First-principles data

Task: estimate the r²SCAN+rVV10 result for TiAsH in P-6m2, hexagonal.
Answer: shear modulus μ 112 GPa and E-modulus 266 GPa

Task: estimate the r²SCAN+U result for inverse spinel nickel aluminate in Imma, orthorhombic.
Answer: shear modulus μ 82 GPa and E-modulus 218 GPa

Task: estimate the DFT (PBEsol) result for Ni8GaAs2 in Immm.
Answer: shear modulus μ 68 GPa and E-modulus 182 GPa

Q: What does r2SCAN meta-GGA give for V4SiC2 in Cmcm?
A: The shear modulus μ is 127 GPa and the E-modulus is 324 GPa.

Q: What does r²SCAN+D4 give for HfTa2Se6 in C2/m?
A: The shear modulus μ is 25 GPa and the E-modulus is 60 GPa.

Q: What does r2SCAN meta-GGA give for Fe3Ni3P2 in C2?
A: The shear modulus μ is 75 GPa and the E-modulus is 197 GPa.

Q: What does r2SCAN meta-GGA give for Sr2PbO4-type cadmium stannate?
A: The shear modulus μ is 53 GPa and the E-modulus is 142 GPa.

Task: estimate the r2SCAN meta-GGA result for V3B4 in Immm, orthorhombic.
Answer: shear modulus μ 249 GPa and E-modulus 583 GPa

Q: What does r2SCAN meta-GGA give for τ-Co23B6?
A: The shear modulus μ is 82 GPa and the E-modulus is 221 GPa.

Task: estimate the r2SCAN meta-GGA result for Y7In3N2 in Cmmm, orthorhombic.
Answer: shear modulus μ 52 GPa and E-modulus 128 GPa

Task: estimate the r2SCAN meta-GGA result for Ba7Al10 in R-3m, rhombohedral.
Answer: shear modulus μ 24 GPa and E-modulus 57 GPa

Task: estimate the r2SCAN meta-GGA result for Gd3CoGe2 in Pnma, orthorhombic.
Answer: shear modulus μ 41 GPa and E-modulus 104 GPa

Task: estimate the r2SCAN meta-GGA result for W11Al4 in P-1, triclinic.
Answer: shear modulus μ 114 GPa and E-modulus 297 GPa

Q: What does r2SCAN meta-GGA give for Ca3PdCu in P2_1/m, monoclinic?
A: The shear modulus μ is 15 GPa and the E-modulus is 39 GPa.

Q: What does r2SCAN meta-GGA give for ScTi63 in Fmm2, orthorhombic?
A: The shear modulus μ is 54 GPa and the E-modulus is 140 GPa.

Q: What does r2SCAN meta-GGA give for SnGeTe3 in P-31m, trigonal?
A: The shear modulus μ is 9 GPa and the E-modulus is 23 GPa.